Simulation summary

## Nb1 O6 Sb1 Ti1 (P-1), biaxially strained by +1% in the (001) plane, cell otherwise fixed
r2SCAN results
average nearest-neighbor distance: 1.905 Å
shortest Ti–neighbor distance in the first coordination shell: 1.785 Å
distance from titanium to the furthest atom in its first coordination sphere: 2.216 Å